thortveitite-type In2Ge2O7 (C2/m)
functional: r2SCANh
formation energy: -1.9 eV per atom

Th3Pd2Ge4 (C2/m)
functional: r²SCAN
formation energy: -0.9 eV per atom

K2GeOS2 (C2/m)
functional: r²SCAN
formation energy: -1.4 eV per atom

LaAg2Si2 (I4/mmm)
functional: GGA-PBEsol
formation energy: -0.5 eV per atom

ZnBeTe2 (I-42d)
functional: r²SCAN
formation energy: -0.5 eV per atom

MgCoGe (P4/nmm)
functional: r2SCAN+rVV10
formation energy: -0.2 eV per atom

Ho2Ta2C3 (C2/m)
functional: r²SCAN
formation energy: -0.7 eV per atom

La3Ni2Ge2 (Pbcm), NSP calculation
functional: r²SCAN
formation energy: -0.7 eV per atom

ordered SnTe0.25S0.75 (Pm)
functional: r2SCAN+rVV10
formation energy: -0.4 eV per atom

ordered Hg0.5Zn0.5O (R-3m)
functional: r²SCAN
formation energy: -1.0 eV per atom

copper tetraborate (Cmcm)
functional: HSE
formation energy: -2.2 eV per atom

Ca2(O2)F2 (C2/m)
functional: r²SCAN
formation energy: -3.2 eV per atom

KLiBeF4 (P63)
functional: r²SCAN
formation energy: -3.3 eV per atom

SrP (P-62m)
functional: r2SCAN+rVV10
formation energy: -1.3 eV per atom

LiCuO2 (C2/m)
functional: r²SCAN
formation energy: -1.3 eV per atom

Y6Sb5Te (C2/m)
functional: r²SCAN
formation energy: -1.5 eV per atom

O'3-sodium manganese dioxide
functional: r²SCAN
formation energy: -2.1 eV per atom

barium orthotitanate (I4/mmm)
functional: r²SCAN
formation energy: -3.3 eV per atom
observed: Ba2TiO4 (P21/c): formation enthalpy = -538 kcal/mol (298 K)

MoMnP (Pnma)
functional: r²SCAN
formation energy: -0.5 eV per atom

Mn3Al (I4/mmm)
functional: r²SCAN
formation energy: -0.2 eV per atom

elpasolite cesium sodium yttrium fluoride (Fm-3m)
functional: r2SCAN+rVV10
formation energy: -3.6 eV per atom

Ag2CdGeSeS3 (Cm)
functional: HSE
formation energy: -0.4 eV per atom

HfRh6Ge3P (P-6m2)
functional: r²SCAN
formation energy: -0.7 eV per atom

Y2Ir2Ge (Immm)
functional: r²SCAN
formation energy: -0.9 eV per atom